DFT results

We ran PBE+D3(BJ) on Bi4SSe5 [C2/m] and found that its length of lattice vector a is 19.01 angstrom, its b lattice parameter is 4.119 angstrom, its lattice constant c is 7.134 angstrom, its ρ is 7.567 g cm⁻³, its mean nearest-neighbour distance is 2.888 angstrom and its conventional unit cell angle β is 97.20 deg. When the neutral V_N defect (site 2 of 4) in Ge2SiN4 [Cc] (28-site supercell) is calculated with PBEsol, the average outward displacement of the defect's nearest neighbors is -0.079 angstrom and the displacement d_max of the most displaced host atom is 0.270 angstrom. We ran PBE+D3 on GaAlBi2 [P1] and found that its calculated HOMO-LUMO gap is 0.000 eV. We ran PBEsol on In2Ga2AlAs5 [Imm2] and found that its G_VRH is 34.29 GPa and its Hill Young's modulus E_H is 87.23 GPa. When Pb4GeSeTe4 [R3m] is calculated with PET-OMat-S (machine-learned potential) (remark: without LO-TO splitting), the maximum zone-center phonon frequency (no LO-TO splitting) is 147 cm^-1. When the O_N defect (next to 3 Ge) in Ge5SiN8 [I-4] (substitution level 1/16) is calculated with PBEsol (remark: doubtful), the net spin magnetisation per cell is 0.110 Bohr magnetons and the maximum local spin moment is 0.013 Bohr magnetons. When Ga substituting for Cd in CdZnS2 [P-4m2] (1 in 8) is calculated with r2SCAN, the substitutional energy is 1.3 eV. When YNbO4 [P2_1] is calculated with MACE-MPA-0 (machine-learned potential), the incompressibility is 129 GPa. When KNaTaNbO6 [F-43m] is calculated with PBEsol (remark: doubtful: the cell and its end members may not have kept one structure), the alloy formation enthalpy from the Fm-3m parent compounds K2TaNbO6 and Na2TaNbO6 is 1.839 meV/atom. We ran r2SCAN on the Mg_Sn defect in Si3Ge2Sn [P3m1] (substitution level 1/4) and found that its length of lattice vector a is 3.986 angstrom, its lattice constant c is 10.05 angstrom, its avg. dopant–NN distance (4 neighbors) is 2.575 angstrom and its atomic volume change ΔΩ/Ω_0 is -0.686 %. When CdMgZn2Se2Te2 [Cmm2] is calculated with PET-OMAD-S+D3(BJ) (machine-learned potential), the isotropic aggregate V_S is 1.817 km s⁻¹ and the Debye temperature derived from elastic moduli is 203.6 K. When the As_Si defect (next to 4 Pt, 3 Si and 3 Zr) in ZrPtSi2 [Pmn2_1] (doped with 6.25% arsenic) is calculated with LDA, the near-Fermi-level density of states (DOS, window half-width ≈ 0.4 eV) is 0.359 states/eV per atom.